First-principles data

Ba₂RuFeSe₆ (Fm3̄m, No. 225) by TASK -> average DOS within approximately ±0.2 eV of the Fermi level 0.508 states/eV per atom, spin polarization P close to the Fermi level -44.96 %, maximum atom-resolved spin moment 3.584 μ_B
Pd6Si (P4/mmm), at 4 GPa by M06-SX -> average DOS within approximately ±0.2 eV of the Fermi level 0.208 states/eV per atom
ScCu₂GeP (I4mm, No. 107), constrained to the YCu₂GeP lattice by PBEsol -> average DOS within approximately ±0.2 eV of the Fermi level 0.498 states/eV per atom
Sr₂Pd₃ZnGe₄ (P4̄m2, No. 115), -0.5% uniaxial strain parallel to [001] by r2SCAN -> average DOS within approximately ±0.2 eV of the Fermi level 0.416 states/eV per atom, energy relative to the unstrained structure 0.040 meV atom⁻¹, σ_uniaxial (tensile > 0) -0.365 GPa